First-principles data

Cu2HfP2 (space group No. 164), pressure: 8 GPa
functional: PBEsol
near-Fermi-level density of states (DOS, window half-width ≈ 0.2 eV): 0.127 states/eV per atom

CaPt3Al2 (space group No. 191)
functional: HSE06
near-Fermi-level density of states (DOS, window half-width ≈ 0.2 eV): 0.228 states/eV per atom